Calculated properties

At the PET-OMat-S (machine-learned potential) level, NiCo$_3$Mo$_2$ (space group P$\bar{6}$m2, No. 187) shows an elastic stiffness c44 of 81.95 GPa, a Poisson's ratio (Voigt–Reuss–Hill average) of 0.363, a longitudinal acoustic velocity (polycrystalline average) of 5.477 km s⁻¹, a polycrystalline transverse sound velocity of 2.542 km s⁻¹ and a θ$_D$ from elastic constants of 367.2 K.
According to PET-OMat-S (machine-learned potential), Pt3ZnGa2 (space group P4/mmm) has an elastic stiffness c44 of 35.40 GPa and a Poisson's ratio (Voigt–Reuss–Hill average) of 0.412.
According to EAM (force field), Pt5Cu (space group P-62m) has an elastic stiffness c44 of 46.29 GPa, a Poisson's ratio (Voigt–Reuss–Hill average) of 0.384, a longitudinal acoustic velocity (polycrystalline average) of 4.083 km s⁻¹, a polycrystalline transverse sound velocity of 1.771 km s⁻¹ and a θ$_D$ from elastic constants of 244.6 K.
According to PET-OMat-S (machine-learned potential), InPd$_5$Sb (space group P4/mmm, No. 123) has an elastic stiffness c44 of 64.13 GPa, a Poisson's ratio (Voigt–Reuss–Hill average) of 0.345, a longitudinal acoustic velocity (polycrystalline average) of 4.337 km s⁻¹, a polycrystalline transverse sound velocity of 2.108 km s⁻¹ and a θ$_D$ from elastic constants of 270.3 K.
According to PBEsol, AgPt$_2$S$_3$ (space group P$\bar{3}$m1, No. 164) has an elastic stiffness c44 of 16.69 GPa, a highest Γ-point phonon frequency of the simulation cell of 358.6 cm⁻¹, a Poisson's ratio (Voigt–Reuss–Hill average) of 0.351, a longitudinal acoustic velocity (polycrystalline average) of 3.460 km s⁻¹, a polycrystalline transverse sound velocity of 1.658 km s⁻¹ and a θ$_D$ from elastic constants of 211.9 K.
According to PET-MAD-S 1.6 (machine-learned potential), Mg$_2$TeH$_2$ (space group I4/mmm, No. 139) has an elastic stiffness c44 of 14.44 GPa, a Poisson's ratio (Voigt–Reuss–Hill average) of 0.307, a longitudinal acoustic velocity (polycrystalline average) of 4.766 km s⁻¹, a polycrystalline transverse sound velocity of 2.517 km s⁻¹ and a θ$_D$ from elastic constants of 341.5 K.
At the SevenNet-0 (machine-learned potential) level, AgY$_4$La (space group P4/mmm, No. 123) shows an elastic stiffness c44 of 4.72 GPa, a Poisson's ratio (Voigt–Reuss–Hill average) of 0.422, a longitudinal acoustic velocity (polycrystalline average) of 3.090 km s⁻¹, a polycrystalline transverse sound velocity of 1.132 km s⁻¹ and a θ$_D$ from elastic constants of 122.3 K.
According to PBEsol, BeMgPH (space group P3m1, No. 156) has an elastic stiffness c44 of 42.67 GPa, a Poisson's ratio (Voigt–Reuss–Hill average) of 0.233, a longitudinal acoustic velocity (polycrystalline average) of 7.680 km s⁻¹, a polycrystalline transverse sound velocity of 4.530 km s⁻¹ and a θ$_D$ from elastic constants of 656.7 K.
At the SevenNet-0 (machine-learned potential) level, BaHfSb2 (space group R-3m) shows an elastic stiffness c44 of 25.54 GPa, a Poisson's ratio (Voigt–Reuss–Hill average) of 0.359, a longitudinal acoustic velocity (polycrystalline average) of 3.171 km s⁻¹, a polycrystalline transverse sound velocity of 1.486 km s⁻¹ and a θ$_D$ from elastic constants of 155.4 K.
According to PBEsol, Ge$_7$Sn$_9$ (space group P3m1, No. 156) has an elastic stiffness c44 of 23.14 GPa, a Poisson's ratio (Voigt–Reuss–Hill average) of 0.268, an empirically estimated Vickers hardness of 4.188 GPa, a longitudinal acoustic velocity (polycrystalline average) of 3.963 km s⁻¹, a polycrystalline transverse sound velocity of 2.231 km s⁻¹ and a θ$_D$ from elastic constants of 239.5 K.
According to PET-OMat-S (machine-learned potential), LaMg$_2$As$_2$ (space group P$\bar{3}$m1, No. 164) has an elastic stiffness c44 of 43.11 GPa, a Poisson's ratio (Voigt–Reuss–Hill average) of 0.261, a longitudinal acoustic velocity (polycrystalline average) of 4.902 km s⁻¹, a polycrystalline transverse sound velocity of 2.788 km s⁻¹ and a θ$_D$ from elastic constants of 318.2 K.
According to SevenNet-l3i5 (machine-learned potential), BiMgBaH (space group P4/nmm, No. 129) has an elastic stiffness c44 of 13.31 GPa, a Poisson's ratio (Voigt–Reuss–Hill average) of 0.316, a longitudinal acoustic velocity (polycrystalline average) of 2.920 km s⁻¹, a polycrystalline transverse sound velocity of 1.515 km s⁻¹ and a θ$_D$ from elastic constants of 167.0 K.
According to HSE06, RuMn$_2$C$_6$As$_6$ (space group P$\bar{3}$1m, No. 162) has an elastic stiffness c44 of 5.43 GPa, a maximum atom-resolved spin moment of 4.548 μB, a Poisson's ratio (Voigt–Reuss–Hill average) of 0.376, a longitudinal acoustic velocity (polycrystalline average) of 2.836 km s⁻¹, a polycrystalline transverse sound velocity of 1.265 km s⁻¹ and a θ$_D$ from elastic constants of 150.1 K.
At the PET-OMAD-S (machine-learned potential) level, WCu2Al (space group P4/mmm) (remark: doubtful: it relaxed to a cell whose proportions differ from the given one's by over 8%) shows an elastic stiffness c44 of 116.7 GPa, a Poisson's ratio (Voigt–Reuss–Hill average) of 0.323, a longitudinal acoustic velocity (polycrystalline average) of 4.865 km s⁻¹, a polycrystalline transverse sound velocity of 2.486 km s⁻¹ and a θ$_D$ from elastic constants of 351.3 K.
According to WC, IrLi$_2$Sb (space group F$\bar{4}$3m, No. 216) has an elastic stiffness c44 of 67.45 GPa and a Poisson's ratio (Voigt–Reuss–Hill average) of 0.344.
At the rVV10 level, VHfBr$_6$ (space group P$\bar{3}$1m, No. 162) shows an elastic stiffness c44 of 3.72 GPa, a maximum atom-resolved spin moment of 2.429 μB and a Poisson's ratio (Voigt–Reuss–Hill average) of 0.289.
At the PBEsol level, In₂GaAlSb₄ (space group R3m) shows an elastic stiffness c44 of 21.59 GPa, a Poisson's ratio (Voigt–Reuss–Hill average) of 0.284, an empirically estimated Vickers hardness of 3.564 GPa, a longitudinal acoustic velocity (polycrystalline average) of 3.832 km s⁻¹, a polycrystalline transverse sound velocity of 2.105 km s⁻¹ and a θ$_D$ from elastic constants of 220.7 K.
According to PET-OMat-S+D3(BJ) (machine-learned potential), LaLi$_2$AgP$_2$ (space group P$\bar{3}$m1, No. 164) has an elastic stiffness c44 of 29.43 GPa, a Poisson's ratio (Voigt–Reuss–Hill average) of 0.360, a longitudinal acoustic velocity (polycrystalline average) of 4.453 km s⁻¹, a polycrystalline transverse sound velocity of 2.083 km s⁻¹ and a θ$_D$ from elastic constants of 270.1 K.
According to PET-OMat-S (machine-learned potential), CaAgIn5 (space group P4/mmm) has an elastic stiffness c44 of 15.76 GPa, a Poisson's ratio (Voigt–Reuss–Hill average) of 0.322, a longitudinal acoustic velocity (polycrystalline average) of 2.951 km s⁻¹, a polycrystalline transverse sound velocity of 1.512 km s⁻¹ and a θ$_D$ from elastic constants of 169.9 K.
According to MACE-MPA-0 (machine-learned potential), WVZr$_2$ (space group R$\bar{3}$m, No. 166) has an elastic stiffness c44 of 35.25 GPa, a highest Γ-point phonon frequency of the simulation cell of 150.8 cm⁻¹, a Poisson's ratio (Voigt–Reuss–Hill average) of 0.387, a longitudinal acoustic velocity (polycrystalline average) of 4.243 km s⁻¹, a polycrystalline transverse sound velocity of 1.825 km s⁻¹ and a θ$_D$ from elastic constants of 231.3 K.
At the r²SCAN level, GaCuGe (space group F$\bar{4}$3m, No. 216) shows an elastic stiffness c44 of 37.48 GPa, a Poisson's ratio (Voigt–Reuss–Hill average) of 0.363, a longitudinal acoustic velocity (polycrystalline average) of 4.360 km s⁻¹, a polycrystalline transverse sound velocity of 2.022 km s⁻¹ and a θ$_D$ from elastic constants of 267.6 K.
At the MACE-MPA-0 (machine-learned potential) level, Ga$_5$NiLa (space group P4/mmm, No. 123) shows an elastic stiffness c44 of 41.85 GPa, a Poisson's ratio (Voigt–Reuss–Hill average) of 0.230, a longitudinal acoustic velocity (polycrystalline average) of 4.457 km s⁻¹, a polycrystalline transverse sound velocity of 2.638 km s⁻¹ and a θ$_D$ from elastic constants of 325.0 K.
At the PET-OMat-S (machine-learned potential) level, Cu$_2$MoTi$_3$ (space group P$\bar{3}$m1, No. 164) shows an elastic stiffness c44 of 29.95 GPa, a Poisson's ratio (Voigt–Reuss–Hill average) of 0.384, a longitudinal acoustic velocity (polycrystalline average) of 5.199 km s⁻¹, a polycrystalline transverse sound velocity of 2.253 km s⁻¹ and a θ$_D$ from elastic constants of 308.1 K.
At the SevenNet-0 (machine-learned potential) level, Ta2Nb4C3 (space group P3m1) shows an elastic stiffness c44 of 44.87 GPa, a Poisson's ratio (Voigt–Reuss–Hill average) of 0.370, a longitudinal acoustic velocity (polycrystalline average) of 5.597 km s⁻¹, a polycrystalline transverse sound velocity of 2.543 km s⁻¹ and a θ$_D$ from elastic constants of 352.3 K.
According to PET-MAD-S 1.6+D3(BJ) (machine-learned potential), NaIBr$_6$ (space group R$\bar{3}$, No. 148) has an elastic stiffness c44 of 7.21 GPa, a Poisson's ratio (Voigt–Reuss–Hill average) of 0.302, a longitudinal acoustic velocity (polycrystalline average) of 2.573 km s⁻¹, a polycrystalline transverse sound velocity of 1.371 km s⁻¹ and a θ$_D$ from elastic constants of 143.8 K.
According to PET-OMAD-S (machine-learned potential), BeCd2Se3 (space group P3m1) has an elastic stiffness c44 of 17.65 GPa, a Poisson's ratio (Voigt–Reuss–Hill average) of 0.347, a longitudinal acoustic velocity (polycrystalline average) of 3.886 km s⁻¹, a polycrystalline transverse sound velocity of 1.883 km s⁻¹ and a θ$_D$ from elastic constants of 217.8 K.
According to MACE-MPA-0 (machine-learned potential), Ga$_2$SSe$_2$ (space group I4$_1$md, No. 109) has an elastic stiffness c44 of 14.56 GPa, a Poisson's ratio (Voigt–Reuss–Hill average) of 0.312, a longitudinal acoustic velocity (polycrystalline average) of 3.286 km s⁻¹, a polycrystalline transverse sound velocity of 1.716 km s⁻¹ and a θ$_D$ from elastic constants of 186.4 K.
According to PET-OMat-S (machine-learned potential), Sc2Cu3Zn (space group P-3m1) has an elastic stiffness c44 of 19.43 GPa, a Poisson's ratio (Voigt–Reuss–Hill average) of 0.382, a longitudinal acoustic velocity (polycrystalline average) of 4.533 km s⁻¹, a polycrystalline transverse sound velocity of 1.984 km s⁻¹ and a θ$_D$ from elastic constants of 266.2 K.
At the PET-OMAD-S (machine-learned potential) level, NaTlSe2 (space group P-6m2) shows an elastic stiffness c44 of 4.13 GPa, a Poisson's ratio (Voigt–Reuss–Hill average) of 0.392, a longitudinal acoustic velocity (polycrystalline average) of 2.271 km s⁻¹, a polycrystalline transverse sound velocity of 0.956 km s⁻¹ and a θ$_D$ from elastic constants of 105.6 K.
According to PET-OMat-S (machine-learned potential), InSrBa$_2$ (space group P4/mmm, No. 123) has an elastic stiffness c44 of 8.61 GPa, a Poisson's ratio (Voigt–Reuss–Hill average) of 0.249, a longitudinal acoustic velocity (polycrystalline average) of 2.513 km s⁻¹, a polycrystalline transverse sound velocity of 1.452 km s⁻¹ and a θ$_D$ from elastic constants of 130.5 K.
At the SevenNet-0 (machine-learned potential) level, LaRhH6 (space group R-3m) shows an elastic stiffness c44 of 17.73 GPa, a Poisson's ratio (Voigt–Reuss–Hill average) of 0.350, a longitudinal acoustic velocity (polycrystalline average) of 4.071 km s⁻¹, a polycrystalline transverse sound velocity of 1.954 km s⁻¹ and a θ$_D$ from elastic constants of 304.8 K.
According to MACE-MPA-0 (machine-learned potential), CuNiSr$_2$ (space group R3m, No. 160) has an elastic stiffness c44 of 7.77 GPa, a Poisson's ratio (Voigt–Reuss–Hill average) of 0.286, a longitudinal acoustic velocity (polycrystalline average) of 3.277 km s⁻¹, a polycrystalline transverse sound velocity of 1.792 km s⁻¹ and a θ$_D$ from elastic constants of 190.2 K.